r²SCAN run on In5GaAs2Sb4 (Cm, monoclinic), Ti dopant on an In site (site 2 of 5), 1 in 15 finished: total magnetization of the cell = 1 μ_B, max. atomic spin moment m_s = 0.919 μ_B
GGA-PBEsol run on SrPdIn4 (P21/m), Ca substituting for Sr, 1 in 4 finished: substitution energy = 0.14 eV
SevenNet-0 (machine-learned potential) run on Ir5CuAl4 (P4/mmm, tetragonal) finished: incompressibility = 255 GPa
r²SCAN run on FeIr3Ga2 (P4/mmm), (101) surface, 11.4 Å film finished: WF = 4.58 eV
PET-OMat-S (machine-learned potential) run on Nb6Mo5Rh (Immm, orthorhombic) finished: formation enthalpy = -0.16 eV atom⁻¹
DD-RSH-CAM run on tetragonal WO3 (P4/ncc, tetragonal) finished: theoretical largest eigenvalue gap in the neighborhood of the Fermi level = 3.054 eV, theoretical energy of the lowest unoccupied state relative to the highest occupied state = 3.054 eV; vs measured: WO3 (phase not stated): band gap = 2.8 eV (orthorhombic)
r²SCAN+rVV10 run on Na2MnSiO4 (Pc), neutral Mn interstitial, 32-atom cell finished: total magnetization of the cell = 23.07 μ_B, max. atomic spin moment m_s = 4.153 μ_B
HSE run on Mg4Ir2GeSi (P-6m2, hexagonal), Ga dopant on a Ge site, 1 in 4 finished: substitution energy = 0.23 eV
GGA-PBEsol run on InAl2P2Sb (I-4m2, tetragonal) (remark: doubtful) finished: relative permittivity ε_r (electronic contribution, averaged over directions) = 10.69, static refractive index n(0) averaged over directions = 3.269
MACE-MPA-0 (machine-learned potential) run on 1T-CrTe2, isolated sheet, 1 layer (remark: doubtful: it includes the strain energy of another functional's geometry) finished: formation enthalpy = -0.20 eV atom⁻¹
HSE run on W5As4, slab cut parallel to the (110) plane, about 14 Å thick finished: DOS near E_F (about ±0.2 eV) = 0.417 states/eV per atom
GGA-PBEsol run on Ag7In (Fm-3m, cubic), Pb dopant on an In site, 1 in 4 (remark: doubtful) finished: substitution energy = 0.81 eV
vdW-DF2 run on MgSc2Pd4Sn(11-20) surface (R-3m, rhombohedral), 4.6 Å film finished: WF = 4.05 eV
HSE run on Rb2CaSn2Se4 (C2/m), (100) surface, 7.7 Å film finished: conduction band minimum below the vacuum level = 2.82 eV
r²SCAN+rVV10 run on CoTeI (Pmmn, orthorhombic), isolated sheet, 3 layers finished: cleavage energy = 0.32 J m⁻²
r²SCAN run on Sc2CuAgO4 (C2/m, monoclinic) finished: formation enthalpy = -2.56 eV atom⁻¹
GGA-PBEsol run on Rh3CoNi3Al7 (P1, triclinic), neutral vacancy on the Ni sublattice (next to 8 Al, 2 Co and 4 Rh), 28-atom cell, from the pure elements finished: ΔE_f = 1.02 eV
LDA run on WMo2S6 (Cm, monoclinic) finished: theoretical bandgap energy = 0.90 eV
mTASK run on Ba3MoO6 (R-3, rhombohedral), W dopant on a Mo site (site 2 of 2), 1 in 4 finished: theoretical largest eigenvalue gap in the neighborhood of the Fermi level = 3.469 eV, theoretical energy of the lowest unoccupied state relative to the highest occupied state = 3.469 eV
HISS run on Mg3Gd2Ni2 (Cmmm), (110) surface, 11.4 Å film finished: theoretical bandgap energy = 0.00 eV
GGA-PBEsol run on EuPtGe(001) surface (P2_13, cubic), 6.5 Å film finished: net magnetization = 2.30 μ_B/atom
vdW-DF-cx run on La3Ga3Al8 (Immm, orthorhombic) finished: DOS near E_F (about ±0.4 eV) = 0.362 states/eV per atom
BLYP run on Nb2SnO6 (C2/m, monoclinic) finished: formation enthalpy = -2.61 eV atom⁻¹
MACE-MPA-0 (machine-learned potential) run on Ni5Co5Cu (Cm, monoclinic) finished: V/N = 11.0 Å^3/atom